First-principles data

At the r²SCAN ΔSCF on r²SCAN+rVV10 geometries level, a C atom (in C4H12N2Zr; bonded to 3 H and N; one of 4 alike) of the adsorbed product of the step O-H* + O-Zr(NMe2)3* → (O)2Zr(NMe2)2* + HNMe2 (earlier: Zr(NMe2)4 binds at O-H and loses NMe2 as HNMe2) on hydroxyl-terminated α-Al$_{2}$O$_{3}$(0001) at a bridging OH coverage of 15.3 nm⁻² (θ = 0.73 nm⁻²) (remark: not checked against measurements; the product may have lower forms) shows a core-level shift (CLS) of C 1s relative to C with 3 H and one N as bonded neighbours in the isolated Zr(NMe2)4 molecule of -1.21 eV, a ΔE$_{initial}$(C 1s) relative to C bonded to 3 H and N in Zr(NMe₂)₄(g) of -0.48 eV and a final-state (screening) part of the C 1s shift (relative to C bonded to 3 H and N in gaseous Zr(NMe2)4) of -0.73 eV.
At the r²SCAN+rVV10//rev-vdW-DF2 level, F-precovered Mo(110) (7.1 F per nm²) with adsorbed MoF$_{5}$ (simulation cell of 1.12 nm² in the surface plane) (remark: a rough estimate, and no saddle; the path's top lies elsewhere) shows an E$_{barrier}$ for adlayer penetration, from the gas phase of -0.16 eV.
According to DFT (r2SCAN), an O atom (bonded to 4 Zn; 3.90 Å from the defect) at interstitial H (charge +1; as a hydroxyl; nearest metals Ga at 2.4 Å, Zn at 2.5 Å, Zn at 2.5 Å, Zn at 2.6 Å and Zn at 2.8 Å) in Ga-Zn-O in the amorphous phase (Ga:Zn at. ratio 1:2) (remark: not checked against measurements; a learned potential made the glass; includes a lasting rearrangement of the glass; without the cell's charged background, about 0.2 eV higher per unit of positive charge; with the core hole its sign may differ) has an O 1s binding energy shift without final-state effects, relative to the O average in the defect-free film of 0.13 eV and a ΔE$_{B}$(O 1s, initial state) with respect to the same site in the defect-free cell of 0.04 eV.
At the RPBE//rev-vdW-DF2 level, the reaction SiCl* → Cl* + Si* on Si-terminated hexagonal MoSi2(10-11) shows an energy barrier for the surface reaction from the adsorbed initial state of 0.79 eV.
At the r²SCAN+rVV10 level, the reaction Ru(tmm)(CO)3 → Ru(tmm)(CO)2* + CO (Ru(tmm)(CO)3 = tricarbonyl(trimethylenemethane)ruthenium) at a full inhibitor layer of (dimethylamino)trimethylsilane (bound by SiMe3(NMe2) + H* → SiC3H9* + C2H7N; 2.5 per nm²) on disordered RuO$_{2}$ layer on Ru(0001), with 3.8 OH per nm² (a model of ruthenium's native oxide) (lateral cell area: 1.57 nm²) (remark: not checked against measurements; a surface atom is drawn up, over an unknown barrier; from a constrained structure, not a true saddle; one patch of a glass that a learned potential made; the true top may be higher) shows a TS energy relative to separated reactants of 1.56 eV, an activation barrier relative to the adsorbed state of 2.10 eV and a transition-state destabilization by the inhibitor (positive if raised), inhibited minus uninhibited surface at their respective best sites of 1.23 eV.
According to ωB97M-V//ωB97X-D3(BJ), the gas-phase dissociation Sn(CH2SiMe3)Cl3⁻ → Sn(CH2SiMe3)Cl2 + Cl⁻ (remark: not checked against measurements) has a 0 K dissociation energy of 1.96 eV.
According to r²SCAN+rVV10, atomic H adsorbed on Cu(100), with half a layer of Cl in fourfold hollows (c(2×2)) (coverage 0.99 per nm²) has a net atoms-in-molecules (Bader) charge on the adsorbate of -0.31 e, an adsorbate-induced work-function shift, Δφ of 0.03 eV and an unsigned net spin moment of the adsorbate by Hirshfeld population analysis of 0.00 μ_B.
At the hybrid DFT (HSE06) level, V_O near the a-SiO$_{2}$/a-InGaZnO$_{4}$ interface, model 2 (1.2 Å into the amorphous InGaZnO4 from interface 1, total charge 0, reaction: the O vacancy + H2 → 2 H on its cations) (remark: one path at one site in one model; an end point may not be fully relaxed; not checked against measurements) shows a forward activation energy of 1.10 eV.